Calculated properties

Compound & Symmetry & System & Method & Remark & Result \\
\hline
InGa4As4Sb & Imm2 & point defect Te(Sb), 1 in 5 & DFT (LDA) & doubtful: it includes the strain energy of another functional's geometry & substitutional energy -0.05 eV \\
δ-platinum dibismuthide & - & (110) surface plane, 8.6 Å film & HISS+SOC & - & work function Φ 4.30 eV \\
Ca2Pt3AlGe4 & P-4m2 & point defect V(Ca) (q = 0), 30-atom cell, from the pure elements & r2SCAN+SOC & doubtful: it includes the strain energy of another functional's geometry & formation enthalpy 3.72 eV \\
Nb2In5 & P4/mbm & (100) surface plane, 10.0 Å film & rev-vdW-DF2 & doubtful: it includes the strain energy of another functional's geometry & specific surface energy 1.43 J/m² \\
W3MoSSe7 & Pm & point defect W(Se) (q = 0) (site 4 of 7), 24-atom cell, from the pure elements & rVV10 & doubtful & formation enthalpy 5.59 eV \\
Au7Al5 & C2/m & point defect Hg(Al) (12-fold site), 1 in 15 & MS-B86bl & doubtful: it includes the strain energy of another functional's geometry & substitutional energy 1.40 eV \\
InAl2As3 & Pmn21 & - & DFT (r2SCAN) & - & unit-cell edge length a 4.108 Å; b 12.38 Å; lattice constant c 5.804 Å \\
SrCa2V2O8 & C2/m & - & DFT (LDA) & - & directionally averaged hole effective mass (harmonic mean) 2.574 m₀ \\
Rh3Co4 & R-3m & (11-20) surface plane, 5.2 Å film & GAM & - & calculated E_gap 0.00 eV \\
Hf3VS2Se6 & Cm & 2D form, 2 layers & r2SCAN+D3(BJ)-ATM & - & mean density of states in a window of roughly ±0.2 eV centred on E_F 0.201 states/eV per atom; DOS spin polarization near E_F 70.89 %; maximum site-projected spin moment 1.292 μ_B \\
KSrSb & P63/mmc & - & MACE-MPA-0 (machine-learned potential) & - & E_f -0.78 eV atom⁻¹ \\
SnHgSe2 & R3m & - & r2SCAN+D3(BJ) & - & E_f -0.21 eV atom⁻¹ \\
Sc4Pt2AuAg & R-3m & (11-20) surface plane, 7.0 Å film & r2SCAN+SOC & doubtful: it includes the strain energy of another functional's geometry & specific surface energy 1.23 J/m² \\
SrPd2Al & P63/mmc & - & DFT-PBEsol & - & K_0 60 GPa \\
Zr4AuGa & P4/mcc & (101) surface plane, 4.2 Å film & r2SCAN+SOC & - & work function Φ 3.71 eV \\
Pt2CuAl & P4/mmm & point defect Ge(Pt), 1 in 16 & DFT-PBEsol & - & mean density of states in a window of roughly ±0.4 eV centred on E_F 0.281 states/eV per atom \\
Zn4SSe3 & I-42m & point defect Br(Se) (site 2 of 2), 1 in 12 & DFT (r2SCAN) & - & calculated largest energy gap near the Fermi level 1.948 eV; calculated HOMO-LUMO gap 0.000 eV \\
Sr4CaTe5 & I4/mmm & point defect Te(i) (q = 0), 30-atom cell, from the pure elements & hybrid DFT (HSE06) & doubtful: it includes the strain energy of another functional's geometry & formation enthalpy 1.82 eV \\
Ir2Al8Ge & C2/m & (010) surface plane, 14.2 Å film & r2SCAN+SOC & - & work function Φ 4.38 eV \\
Ge5Si4C & R3m & (11-20) surface plane, 5.7 Å film & DFT-PBEsol & doubtful & work function Φ 4.53 eV \\
Nb3Ge2 & P4/mbm & (100) surface plane, 13.6 Å film & optB88-vdW & - & calculated E_gap 0.00 eV \\
Ba4LaSn3O12 & Im-3m & point defect V(O) (q = 0) (next to 1 Sn), 40-atom cell, from the pure elements & hybrid DFT (HSE06) & doubtful: it includes the strain energy of another functional's geometry & formation enthalpy -1.47 eV \\
Zr2VTe6 & C2/m & sheet, 1 layer & DFT (LDA) & doubtful: it includes the strain energy of another functional's geometry & E_f -0.56 eV atom⁻¹ \\
Hf9Zr13Ta2N24 & P31m & middle pair & DFT-PBEsol & doubtful: the reference from which the result counts may be unsound & pair interaction energy (negative = attractive) -0.019 eV \\